Relaxed structures from a DFT study of CoCp2 adsorbed on bare GaAs(110)

They can include metastable forms and reference structures, such as a clean host or a free molecule. Learned potentials proposed many of the starting structures, and made any amorphous part.

A slab (As30C10CoGa30H10, net moment 1 μB), relaxed in r2SCAN+rVV10 with the first 24 atoms held:
81
Lattice="11.9803 0 0 0 11.2952 0 0 0 29" pbc="T T F"
As 1.997 1.584 5
As 5.99 1.583 5.001
As 9.984 1.584 5
As 1.997 7.231 5
As 5.99 7.231 5
As 9.984 7.231 5
Ga 0 0.397 5.671
Ga 3.993 0.396 5.671
Ga 7.987 0.396 5.671
Ga 0 6.044 5.671
Ga 3.993 6.044 5.671
Ga 7.987 6.044 5.671
Ga 1.996 2.787 7.159
Ga 5.99 2.787 7.159
Ga 9.984 2.787 7.159
As 0 4.211 7.239
As 3.993 4.21 7.239
As 7.987 4.21 7.239
Ga 1.997 8.434 7.158
Ga 5.99 8.434 7.159
Ga 9.984 8.434 7.158
As 0 9.858 7.238
As 3.994 9.858 7.238
As 7.987 9.858 7.238
Ga 0 0.005 9.228
Ga 3.993 0 9.227
Ga 7.991 0.006 9.225
As 1.998 1.437 9.234
As 5.99 1.434 9.233
As 9.985 1.442 9.235
Ga 0.003 5.639 9.237
Ga 3.994 5.638 9.244
Ga 7.983 5.639 9.239
As 1.997 7.071 9.227
As 5.989 7.072 9.226
As 9.984 7.07 9.229
As 0.009 4.215 11.246
As 0.007 9.849 11.206
As 3.989 9.834 11.201
As 7.982 9.846 11.197
Ga 2.024 2.807 11.297
Ga 5.967 2.801 11.296
Ga 9.982 2.804 11.305
As 7.978 4.22 11.253
As 3.999 4.254 11.253
Ga 1.997 8.406 11.305
Ga 5.986 8.415 11.298
Ga 9.986 8.44 11.286
Ga 3.985 0.359 12.762
Ga 7.997 0.369 12.763
Ga 11.962 0.377 12.771
Ga 0.015 6.069 12.799
Ga 7.979 6.085 12.798
Ga 4.012 5.886 13.088
As 1.989 1.546 13.442
As 5.99 1.531 13.435
As 9.976 1.572 13.459
As 2.001 7.253 13.462
As 5.999 7.281 13.46
As 9.991 7.25 13.454
H 3.756 3.581 14.327
C 4.051 4.45 14.906
H 6.271 4.142 15.071
C 5.376 4.585 15.484
H 2.089 5.031 15.843
C 3.167 5.045 15.892
H 3.812 1.131 16.113
C 5.315 5.487 16.579
C 3.943 5.771 16.834
C 4.005 1.705 17.006
Co 4.301 3.761 16.995
H 6.232 1.755 17.104
H 6.159 5.868 17.133
C 5.283 2.051 17.525
H 1.968 2.353 17.636
H 3.558 6.403 17.619
C 3.034 2.368 17.8
C 5.096 2.844 18.708
C 3.713 3.047 18.873
H 5.881 3.26 19.32
H 3.241 3.641 19.64

A slab (As30C10CoGa30H10, net moment 1 μB), relaxed in r2SCAN+rVV10 with the first 24 atoms held:
81
Lattice="11.9803 0 0 0 11.2952 0 0 0 29" pbc="T T F"
As 1.997 1.584 5
As 5.99 1.583 5.001
As 9.984 1.584 5
As 1.997 7.231 5
As 5.99 7.231 5
As 9.984 7.231 5
Ga 0 0.397 5.671
Ga 3.993 0.396 5.671
Ga 7.987 0.396 5.671
Ga 0 6.044 5.671
Ga 3.993 6.044 5.671
Ga 7.987 6.044 5.671
Ga 1.996 2.787 7.159
Ga 5.99 2.787 7.159
Ga 9.984 2.787 7.159
As 0 4.211 7.239
As 3.993 4.21 7.239
As 7.987 4.21 7.239
Ga 1.997 8.434 7.158
Ga 5.99 8.434 7.159
Ga 9.984 8.434 7.158
As 0 9.858 7.238
As 3.994 9.858 7.238
As 7.987 9.858 7.238
Ga 0 0.006 9.228
Ga 3.992 0.001 9.227
Ga 7.991 0.007 9.224
As 1.998 1.438 9.234
As 5.99 1.435 9.233
As 9.985 1.443 9.235
Ga 0.002 5.638 9.237
Ga 3.993 5.637 9.245
Ga 7.983 5.638 9.239
As 1.996 7.07 9.226
As 5.988 7.071 9.225
As 9.984 7.069 9.229
As 0.008 4.215 11.246
As 0.006 9.849 11.206
As 3.987 9.832 11.198
As 7.983 9.845 11.194
Ga 2.024 2.808 11.297
Ga 5.966 2.8 11.297
Ga 9.981 2.804 11.306
As 7.976 4.22 11.254
As 4 4.255 11.257
Ga 1.995 8.405 11.304
Ga 5.986 8.416 11.294
Ga 9.986 8.439 11.285
Ga 3.982 0.355 12.761
Ga 7.996 0.366 12.761
Ga 11.96 0.377 12.771
Ga 0.014 6.068 12.8
Ga 7.979 6.087 12.798
Ga 4.015 5.892 13.089
As 1.988 1.546 13.441
As 5.987 1.524 13.433
As 9.974 1.57 13.458
As 2 7.253 13.462
As 6.001 7.288 13.457
As 9.991 7.25 13.454
H 3.709 3.611 14.356
C 4.06 4.472 14.916
H 6.271 4.077 15.004
C 5.41 4.558 15.444
H 2.158 5.142 15.917
C 3.237 5.11 15.927
H 3.673 1.188 16.16
C 5.425 5.471 16.532
C 4.076 5.81 16.835
H 6.177 1.677 17.01
C 3.948 1.751 17.039
Co 4.359 3.789 16.999
H 6.303 5.821 17.052
C 5.272 2.027 17.482
H 3.745 6.463 17.627
H 1.991 2.516 17.78
C 3.064 2.47 17.882
C 5.197 2.831 18.67
C 3.839 3.114 18.911
H 6.037 3.202 19.235
H 3.445 3.737 19.699

A slab (As30C10CoGa30H10, net moment 1 μB), relaxed in r2SCAN+rVV10 with the first 24 atoms held:
81
Lattice="11.9803 0 0 0 11.2952 0 0 0 29" pbc="T T F"
As 1.997 1.584 5
As 5.99 1.583 5.001
As 9.984 1.584 5
As 1.997 7.231 5
As 5.99 7.231 5
As 9.984 7.231 5
Ga 0 0.397 5.671
Ga 3.993 0.396 5.671
Ga 7.987 0.396 5.671
Ga 0 6.044 5.671
Ga 3.993 6.044 5.671
Ga 7.987 6.044 5.671
Ga 1.996 2.787 7.159
Ga 5.99 2.787 7.159
Ga 9.984 2.787 7.159
As 0 4.211 7.239
As 3.993 4.21 7.239
As 7.987 4.21 7.239
Ga 1.997 8.434 7.158
Ga 5.99 8.434 7.159
Ga 9.984 8.434 7.158
As 0 9.858 7.238
As 3.994 9.858 7.238
As 7.987 9.858 7.238
As 1.995 1.423 9.226
As 5.988 1.425 9.226
As 9.983 1.422 9.229
Ga 3.992 5.648 9.228
Ga 7.989 5.654 9.226
Ga 11.979 5.654 9.228
As 1.998 7.085 9.233
As 5.989 7.082 9.233
As 9.983 7.09 9.235
Ga 0.001 11.286 9.236
Ga 3.993 11.286 9.243
Ga 7.982 11.286 9.239
As 0.004 4.202 11.205
As 3.987 4.185 11.2
As 7.981 4.198 11.198
As 0.006 9.863 11.245
Ga 1.994 2.759 11.302
Ga 5.984 2.767 11.299
Ga 9.984 2.792 11.286
Ga 5.965 8.448 11.297
Ga 2.022 8.456 11.295
Ga 9.98 8.452 11.305
As 3.998 9.902 11.254
As 7.975 9.867 11.253
Ga 0.012 0.422 12.798
Ga 7.977 0.436 12.799
Ga 3.981 6.005 12.762
Ga 7.994 6.016 12.763
Ga 11.958 6.024 12.77
Ga 4.011 0.242 13.087
As 1.985 7.194 13.438
As 5.985 7.177 13.435
As 1.998 1.607 13.459
As 5.998 1.634 13.461
As 9.989 1.602 13.454
As 9.973 7.219 13.458
H 3.715 9.245 14.336
C 4.036 10.109 14.91
H 6.249 9.747 15.062
C 5.368 10.213 15.478
H 2.095 10.746 15.855
C 3.173 10.731 15.898
H 3.674 6.811 16.126
C 5.336 11.12 16.57
C 3.974 0.144 16.833
C 3.901 7.377 17.016
Co 4.278 9.421 16.998
H 6.193 0.185 17.119
H 6.13 7.339 17.086
C 5.199 7.674 17.518
H 3.61 0.789 17.618
H 1.9 8.108 17.67
C 2.969 8.079 17.821
C 5.059 8.474 18.702
C 3.687 8.734 18.883
H 5.867 8.858 19.304
H 3.249 9.349 19.653

A slab (As30C10CoGa30H10, net moment 1 μB), relaxed in r2SCAN+rVV10 with the first 24 atoms held:
81
Lattice="11.9803 0 0 0 11.2952 0 0 0 29" pbc="T T F"
As 1.997 1.584 5
As 5.99 1.583 5.001
As 9.984 1.584 5
As 1.997 7.231 5
As 5.99 7.231 5
As 9.984 7.231 5
Ga 0 0.397 5.671
Ga 3.993 0.396 5.671
Ga 7.987 0.396 5.671
Ga 0 6.044 5.671
Ga 3.993 6.044 5.671
Ga 7.987 6.044 5.671
Ga 1.996 2.787 7.159
Ga 5.99 2.787 7.159
Ga 9.984 2.787 7.159
As 0 4.211 7.239
As 3.993 4.21 7.239
As 7.987 4.21 7.239
Ga 1.997 8.434 7.158
Ga 5.99 8.434 7.159
Ga 9.984 8.434 7.158
As 0 9.858 7.238
As 3.994 9.858 7.238
As 7.987 9.858 7.238
As 1.997 1.423 9.227
As 5.989 1.425 9.225
As 9.985 1.422 9.229
Ga 3.993 5.648 9.228
Ga 0.001 5.654 9.229
Ga 7.992 5.654 9.225
As 1.999 7.086 9.234
As 5.991 7.082 9.233
As 9.985 7.09 9.235
Ga 0.003 11.286 9.236
Ga 3.994 11.286 9.244
Ga 7.984 11.287 9.238
As 0.009 4.202 11.207
As 3.989 4.186 11.201
As 7.984 4.198 11.197
As 0.009 9.863 11.246
Ga 1.998 2.757 11.306
Ga 5.987 2.769 11.296
Ga 9.988 2.793 11.286
Ga 5.968 8.449 11.296
Ga 2.025 8.456 11.297
Ga 9.983 8.453 11.305
As 4.001 9.903 11.254
As 7.978 9.868 11.253
Ga 0.016 0.421 12.8
Ga 7.981 0.439 12.797
Ga 3.986 6.006 12.763
Ga 7.999 6.016 12.762
Ga 11.963 6.026 12.772
Ga 4.018 0.24 13.089
As 1.99 7.195 13.442
As 5.991 7.178 13.434
As 2.003 1.604 13.463
As 6.002 1.638 13.458
As 9.993 1.603 13.454
As 9.977 7.22 13.459
H 3.76 9.236 14.337
C 4.069 10.104 14.911
H 6.289 9.779 15.052
C 5.403 10.23 15.473
H 2.123 10.706 15.867
C 3.202 10.71 15.904
H 3.763 6.802 16.134
C 5.361 11.137 16.565
C 3.995 0.137 16.835
C 3.996 7.371 17.021
Co 4.339 9.42 16.998
H 6.214 0.217 17.109
H 6.226 7.369 17.052
C 5.296 7.688 17.5
H 3.623 0.775 17.622
H 1.994 8.067 17.712
C 3.066 8.057 17.843
C 5.163 8.486 18.688
C 3.791 8.721 18.894
H 5.976 8.883 19.276
H 3.357 9.328 19.673

A slab (As30C10CoGa30H10, net moment 1 μB), relaxed in r2SCAN+rVV10 with the first 24 atoms held:
81
Lattice="11.9803 0 0 0 11.2952 0 0 0 29" pbc="T T F"
As 1.997 1.584 5
As 5.99 1.583 5.001
As 9.984 1.584 5
As 1.997 7.231 5
As 5.99 7.231 5
As 9.984 7.231 5
Ga 0 0.397 5.671
Ga 3.993 0.396 5.671
Ga 7.987 0.396 5.671
Ga 0 6.044 5.671
Ga 3.993 6.044 5.671
Ga 7.987 6.044 5.671
Ga 1.996 2.787 7.159
Ga 5.99 2.787 7.159
Ga 9.984 2.787 7.159
As 0 4.211 7.239
As 3.993 4.21 7.239
As 7.987 4.21 7.239
Ga 1.997 8.434 7.158
Ga 5.99 8.434 7.159
Ga 9.984 8.434 7.158
As 0 9.858 7.238
As 3.994 9.858 7.238
As 7.987 9.858 7.238
Ga 7.998 0.006 9.227
As 1.999 1.424 9.221
As 5.984 1.415 9.228
As 9.996 1.428 9.229
Ga 3.992 5.647 9.229
Ga 11.977 5.64 9.229
Ga 7.987 5.654 9.227
As 1.99 7.073 9.226
As 5.987 7.087 9.224
As 9.989 7.079 9.225
Ga 0.008 11.286 9.235
Ga 3.981 11.272 9.273
As 0.011 4.205 11.218
As 3.974 4.197 11.217
As 8.003 4.197 11.209
As 7.998 9.845 11.201
As 0.011 9.867 11.241
Ga 1.99 2.748 11.297
Ga 5.987 2.805 11.26
Ga 9.997 2.778 11.298
Ga 2.013 8.438 11.284
Ga 10.002 8.439 11.286
Ga 5.954 8.479 11.267
As 3.964 9.894 11.294
Ga 3.977 6.068 12.734
Ga 8.038 6.058 12.728
Ga 8.089 0.328 12.814
Ga 0.034 0.415 12.811
Ga 0.014 6.038 12.781
Ga 3.894 0.102 13.249
As 5.966 1.366 13.239
As 6.018 7.201 13.345
As 1.986 1.63 13.456
As 10.011 1.588 13.483
As 1.999 7.236 13.458
As 10.005 7.239 13.454
H 5.943 4.311 13.677
C 6 4.075 14.725
H 5.53 9.07 14.929
H 8.197 3.679 15.007
C 4.118 10.792 15.236
Co 5.866 2.162 15.431
C 7.205 3.745 15.432
H 3.865 4.214 15.386
C 5.335 10.014 15.415
H 3.159 10.281 15.35
C 4.904 4.036 15.623
C 4.315 0.696 16.075
C 6.202 10.671 16.238
H 3.497 1.33 16.388
H 7.192 10.337 16.518
C 5.564 0.583 16.727
C 6.841 3.458 16.765
C 5.422 3.611 16.873
H 7.505 3.143 17.554
H 5.824 1.046 17.669
H 4.837 3.419 17.761

A slab (As30C10CoGa30H10, net moment 1 μB), relaxed in r2SCAN+rVV10 with the first 24 atoms held:
81
Lattice="11.9803 0 0 0 11.2952 0 0 0 29" pbc="T T F"
As 1.997 1.584 5
As 5.99 1.583 5.001
As 9.984 1.584 5
As 1.997 7.231 5
As 5.99 7.231 5
As 9.984 7.231 5
Ga 0 0.397 5.671
Ga 3.993 0.396 5.671
Ga 7.987 0.396 5.671
Ga 0 6.044 5.671
Ga 3.993 6.044 5.671
Ga 7.987 6.044 5.671
Ga 1.996 2.787 7.159
Ga 5.99 2.787 7.159
Ga 9.984 2.787 7.159
As 0 4.211 7.239
As 3.993 4.21 7.239
As 7.987 4.21 7.239
Ga 1.997 8.434 7.158
Ga 5.99 8.434 7.159
Ga 9.984 8.434 7.158
As 0 9.858 7.238
As 3.994 9.858 7.238
As 7.987 9.858 7.238
As 1.996 1.422 9.227
As 5.989 1.423 9.224
As 9.985 1.421 9.229
Ga 3.992 5.648 9.227
Ga 0 5.654 9.229
Ga 7.992 5.655 9.224
As 1.999 7.087 9.235
As 5.99 7.082 9.232
As 9.985 7.091 9.235
Ga 0.002 11.285 9.236
Ga 3.994 11.284 9.245
Ga 7.983 11.286 9.239
As 0.008 4.202 11.207
As 3.986 4.184 11.198
As 7.984 4.196 11.193
As 0.008 9.863 11.246
Ga 1.995 2.756 11.304
Ga 5.986 2.77 11.291
Ga 9.988 2.791 11.285
Ga 5.967 8.448 11.296
Ga 2.025 8.457 11.297
Ga 9.981 8.453 11.306
As 4.002 9.904 11.259
As 7.977 9.868 11.255
Ga 0.016 0.42 12.801
Ga 7.98 0.442 12.797
Ga 3.981 6.001 12.762
Ga 7.998 6.012 12.759
Ga 11.961 6.026 12.772
Ga 4.02 0.247 13.091
As 1.99 7.195 13.44
As 5.987 7.169 13.429
As 2.002 1.604 13.463
As 6.004 1.646 13.455
As 9.993 1.604 13.454
As 9.973 7.218 13.458
H 3.706 9.271 14.382
C 4.083 10.131 14.927
H 6.29 9.704 14.966
C 5.447 10.203 15.421
H 2.217 10.842 15.966
C 3.295 10.793 15.95
H 3.461 6.923 16.283
C 5.502 11.128 16.497
C 4.166 0.196 16.829
H 6.074 7.228 16.84
H 6.398 0.176 16.991
Co 4.425 9.468 17.011
C 3.876 7.466 17.119
C 5.254 7.643 17.407
H 3.864 0.863 17.621
C 3.148 8.255 18.051
H 2.075 8.379 18.07
C 5.372 8.462 18.584
C 4.075 8.834 18.983
H 6.298 8.773 19.043
H 3.821 9.485 19.805

A slab (As30C10CoGa30H10, net moment 1 μB), relaxed in r2SCAN+rVV10 with the first 24 atoms held:
81
Lattice="11.9803 0 0 0 11.2952 0 0 0 29" pbc="T T F"
As 1.997 1.584 5
As 5.99 1.583 5.001
As 9.984 1.584 5
As 1.997 7.231 5
As 5.99 7.231 5
As 9.984 7.231 5
Ga 0 0.397 5.671
Ga 3.993 0.396 5.671
Ga 7.987 0.396 5.671
Ga 0 6.044 5.671
Ga 3.993 6.044 5.671
Ga 7.987 6.044 5.671
Ga 1.996 2.787 7.159
Ga 5.99 2.787 7.159
Ga 9.984 2.787 7.159
As 0 4.211 7.239
As 3.993 4.21 7.239
As 7.987 4.21 7.239
Ga 1.997 8.434 7.158
Ga 5.99 8.434 7.159
Ga 9.984 8.434 7.158
As 0 9.858 7.238
As 3.994 9.858 7.238
As 7.987 9.858 7.238
As 1.999 1.424 9.226
As 5.992 1.422 9.226
As 9.985 1.421 9.229
Ga 3.995 5.648 9.227
Ga 7.989 5.654 9.228
Ga 11.978 5.654 9.226
As 1.998 7.082 9.232
As 5.989 7.085 9.234
As 9.984 7.09 9.235
Ga 0.005 11.285 9.239
Ga 3.994 11.285 9.244
Ga 7.986 11.285 9.236
As 0.006 4.196 11.196
As 4.001 4.183 11.199
As 7.983 4.201 11.205
As 7.981 9.863 11.245
Ga 2.002 2.765 11.299
Ga 5.994 2.758 11.302
Ga 9.983 2.791 11.285
Ga 2.022 8.448 11.297
Ga 5.965 8.456 11.296
Ga 9.988 8.452 11.305
As 0.012 9.866 11.254
As 3.989 9.903 11.256
Ga 0.01 0.436 12.8
Ga 7.975 0.421 12.799
Ga 4.007 6.002 12.76
Ga 8.01 6.024 12.77
Ga 11.973 6.013 12.762
Ga 3.976 0.244 13.089
As 2.002 7.172 13.432
As 6.002 7.192 13.438
As 1.988 1.635 13.462
As 5.99 1.607 13.459
As 9.979 1.602 13.454
As 9.995 7.218 13.458
H 4.308 9.262 14.339
C 3.956 10.116 14.911
H 1.75 9.699 15.023
C 2.612 10.184 15.458
C 4.786 10.751 15.918
H 5.865 10.795 15.894
H 4.273 6.795 16.09
C 2.604 11.081 16.558
C 3.953 0.136 16.846
C 4.067 7.358 16.987
Co 3.696 9.405 16.988
H 1.73 0.12 17.095
H 1.839 7.328 17.101
C 2.78 7.657 17.517
H 4.29 0.781 17.642
H 6.084 8.074 17.604
C 5.018 8.051 17.776
C 2.947 8.448 18.704
C 4.323 8.705 18.855
H 2.152 8.831 19.325
H 4.779 9.315 19.619
